{"formula": "strontium cerium nitride SrCeN2", "sg": "Pmm2", "xc": "r²SCAN", "density [g/cm³]": 6.12, "energy above competing phases [meV/atom]": 68, "cohesive energy [eV/atom]": 5.17}
{"formula": "magnesium cadmium phosphide Mg2CdP2", "sg": "P-3m1", "xc": "r²SCAN", "density [g/cm³]": 3.70, "energy above competing phases [meV/atom]": 44, "cohesive energy [eV/atom]": 2.81}
{"formula": "potassium chromium selenide KCrSe2", "sg": "Fd-3m", "xc": "GGA-PBE", "density [g/cm³]": 4.40, "energy above competing phases [meV/atom]": 76, "cohesive energy [eV/atom]": 3.31}
{"formula": "KFe(SeO4)2", "sg": "C2/m", "xc": "r2SCAN+U", "density [g/cm³]": 3.51}
{"formula": "rhenium cobalt silicide ReCoSi", "sg": "Ama2", "xc": "r²SCAN", "density [g/cm³]": 12.99, "energy above competing phases [meV/atom]": 55, "cohesive energy [eV/atom]": 5.91, "states at Fermi level [per eV per atom]": 0.61}
{"formula": "MnMoO4", "sg": "I41/a", "experiment": "MnMoO4 (α, C2/m): density = 4.05 g/cm³ (297 K, pycnometry)", "xc": "r2SCAN+U", "density [g/cm³]": 5.19, "energy above competing phases [meV/atom]": 37}
{"formula": "NaPO3", "sg": "R32", "experiment": "NaPO3 (amorphous): density = 2.5 g/cm³ (melt-derived metaphosphate glass)", "xc": "r²SCAN", "density [g/cm³]": 2.52, "energy above competing phases [meV/atom]": 79, "cohesive energy [eV/atom]": 4.92}
{"formula": "P4S6", "sg": "P21/m", "xc": "r2SCAN+D4", "density [g/cm³]": 2.20, "energy above competing phases [meV/atom]": 13}
{"formula": "NbReO5Cl2", "sg": "P1", "xc": "r2SCAN+rVV10", "density [g/cm³]": 3.92, "energy above competing phases [meV/atom]": 51, "cohesive energy [eV/atom]": 5.41}
{"formula": "intermetallic Sc3TaOs2Cu", "sg": "I4mm", "xc": "r²SCAN", "density [g/cm³]": 10.06, "cohesive energy [eV/atom]": 6.14, "states at Fermi level [per eV per atom]": 0.41}
{"formula": "Ca3Al2Si2B12", "sg": "I4/mmm", "xc": "r²SCAN", "density [g/cm³]": 2.57, "energy above competing phases [meV/atom]": 36, "cohesive energy [eV/atom]": 5.52, "states at Fermi level [per eV per atom]": 0.18}
{"formula": "titanium niobium hydride Ti2NbH2", "sg": "I4/mmm", "xc": "r2SCAN+D3", "density [g/cm³]": 5.76, "energy above competing phases [meV/atom]": 94, "states at Fermi level [per eV per atom]": 0.97}
{"formula": "zirconium platinum silicide ZrPtSi", "sg": "P-62m", "xc": "r²SCAN", "density [g/cm³]": 10.60, "cohesive energy [eV/atom]": 6.52, "states at Fermi level [per eV per atom]": 0.334}
{"formula": "scheelite ScVO4", "experiment": "ScVO4 (I41/amd): density = 3600 kg/m³", "xc": "r²SCAN", "density [g/cm³]": 4.25, "energy above competing phases [meV/atom]": 24, "cohesive energy [eV/atom]": 6.46}
{"formula": "sodium barium zinc arsenide Na2BaZnAs2", "sg": "Pmc21", "xc": "r²SCAN", "density [g/cm³]": 4.21, "energy above competing phases [meV/atom]": 3, "cohesive energy [eV/atom]": 2.71}
{"formula": "CsCu2Se2", "sg": "I4/m", "xc": "r²SCAN", "density [g/cm³]": 5.34, "energy above competing phases [meV/atom]": 83, "cohesive energy [eV/atom]": 3.28, "states at Fermi level [per eV per atom]": 0.61}
{"formula": "AsOBr3", "sg": "Pnma", "xc": "r2SCAN+rVV10", "density [g/cm³]": 3.89, "energy above competing phases [meV/atom]": 93, "cohesive energy [eV/atom]": 2.56}
{"formula": "nickel manganese indium oxide NiMnIn2O6", "sg": "P21/c", "xc": "r2SCAN+U", "density [g/cm³]": 7.00, "energy above competing phases [meV/atom]": 43}
{"formula": "Mn2GeIrO6", "sg": "R3", "xc": "r2SCAN+U", "density [g/cm³]": 7.25, "energy above competing phases [meV/atom]": 75, "states at Fermi level [per eV per atom]": 0.28}
{"formula": "double perovskite Sr2FeWO6", "xc": "r2SCAN+U", "density [g/cm³]": 6.70, "energy above competing phases [meV/atom]": -36}
{"formula": "SrCO3", "sg": "P213", "experiment": "SrCO3 (strontianite, Pnma): density = 3.72 g/cm³ (298 K)", "xc": "r²SCAN", "density [g/cm³]": 3.41, "energy above competing phases [meV/atom]": 88, "cohesive energy [eV/atom]": 5.96}
{"formula": "Sc2Cm4O9", "sg": "C2/m", "xc": "r²SCAN", "density [g/cm³]": 9.69, "energy above competing phases [meV/atom]": 46, "cohesive energy [eV/atom]": 6.84}
{"formula": "lithium iron oxide LiFeO2", "sg": "Fd-3m", "experiment": "LiFeO2 (cubic, Fm-3m): density = 4.368 g/cm³ (single crystal)", "xc": "r2SCAN+U", "density [g/cm³]": 4.31, "energy above competing phases [meV/atom]": 28}
{"formula": "rubidium molybdenum bromide RbMoBr3", "sg": "C2/c", "xc": "r2SCAN+U+rVV10", "density [g/cm³]": 4.23, "energy above competing phases [meV/atom]": 108}
{"formula": "potassium indium telluride KInTe2", "sg": "I4/mcm", "xc": "r²SCAN", "density [g/cm³]": 4.82, "energy above competing phases [meV/atom]": -77, "cohesive energy [eV/atom]": 2.84}
{"formula": "Li2Rh3In2", "sg": "R-3m", "xc": "r2SCAN+rVV10", "density [g/cm³]": 8.69, "cohesive energy [eV/atom]": 4.05, "states at Fermi level [per eV per atom]": 0.59}
{"formula": "europium manganese oxide EuMnO3", "sg": "Pnma", "xc": "GGA-PBE", "density [g/cm³]": 7.45, "energy above competing phases [meV/atom]": -25, "cohesive energy [eV/atom]": 5.44, "states at Fermi level [per eV per atom]": 1.42}
{"formula": "Cs3Bi2I6Cl3", "sg": "P-3m1", "xc": "r²SCAN", "density [g/cm³]": 4.59, "energy above competing phases [meV/atom]": 13}
{"formula": "lithium silicide Li3Si", "sg": "P2/m", "xc": "GGA-PBE", "density [g/cm³]": 1.40, "energy above competing phases [meV/atom]": 5, "cohesive energy [eV/atom]": 2.60, "states at Fermi level [per eV per atom]": 0.15}
{"formula": "molybdenum silicide MoSi", "sg": "P4/nmm", "xc": "r²SCAN", "density [g/cm³]": 7.38, "energy above competing phases [meV/atom]": 56, "states at Fermi level [per eV per atom]": 0.29}
{"formula": "BiHgOS", "sg": "C2/m", "xc": "r2SCAN+rVV10", "density [g/cm³]": 9.19, "energy above competing phases [meV/atom]": 12, "cohesive energy [eV/atom]": 3.05}
{"formula": "intermetallic DyMg3", "sg": "Pm-3m", "xc": "GGA-PBE", "density [g/cm³]": 3.85, "energy above competing phases [meV/atom]": 23, "states at Fermi level [per eV per atom]": 0.94}